First-principles data

| Compound | Symmetry | Case | Theory | Density of states within about 0.4 eV of the Fermi energy [states/eV per atom] |
|---|---|---|---|---|
| TiIr2In | I4/mmm | Hf substituting for Ti, 20% Hf | r2SCAN meta-GGA | 0.273 |